rigid-ion Morse (force field) run on SiGe5O12 (Cm) (remark: doubtful: the cell and its end members may not have kept one structure) finished: ΔE_mix vs. Ibam SiO2 and Ibam GeO2 = 4.259 meV/atom